First-principles data

Calculations on V substituting for Ir in amorphous Ir45Ta55 (mean over sites) with r²SCAN (remark: a learned potential made the glass) yield a Bader charge of V of 0.85 e, a Bader volume of V of 10.6 Å³, a magnetic moment of V of 0.6 μB and a distance from V to its nearest atom of 2.52 Å. Calculations on cleavage through a sheet of V on Mo sites in the (100) plane of Mo (Im-3m) (2.52 V per nm² or 1 per 4 primitive cells of the plane, neutral cell, cut between atomic planes 1.58 Å apart, with V on the relaxed surface after cleaving) with r²SCAN (remark: r2SCAN probably overstates the clean faces' magnetism) yield a Bader charge of V of 0.54 e, a shortest V-Mo distance of 2.651 Å, a height of V above the outermost host atom of 0.05 Å and a magnetic moment of V of 1.97 μB. With r²SCAN, we obtain for a vanadium-on-Ta substitution in Ta5N6 (P6_3/mcm) (the lowest of the inequivalent sites) a Bader charge of V of 1.55 e, a magnetic moment of V of 1.96 μB, a relaxation volume of -1.8 Å³ and a shortest V-N distance of 2.14 Å. Calculations on V on Ir's site at the antiphase boundary on (110) in IrAl (Pm-3m) (with a shift of 1/2[1-11], after sliding sideways from the ideal structure) with r²SCAN yield a Bader charge of V (on the site nearest the fault plane) of 0.61 e, a distance from V to its nearest atom (on the site nearest the fault plane) of 2.614 Å, a Bader charge of V (far from the fault) of 0.47 e, a distance from V to its nearest atom (far from the fault) of 2.611 Å and a relaxation volume (far from the fault) of 1.4 Å³. Calculations on a vanadium-on-Ru substitution in Al3Ru2 (I4/mmm) with r²SCAN yield a Bader charge of V of 0.56 e, a magnetic moment of V of 1.20 μB, a relaxation volume of 3.7 Å³, a shortest V-Ru distance of 2.41 Å and a shortest V-Al distance of 2.65 Å. Calculations on single V atom on freestanding 1H-WSe2 monolayer with two adjacent Se vacancies in the top Se layer (where it lands from above) with r2SCAN+rVV10 yield a Bader charge of V of 0.83 e, a Hirshfeld moment of V of 1.34 μB, a net spin moment of 1 μB, a shortest V-W distance of 2.54 Å and a shortest V-Se distance of 2.78 Å.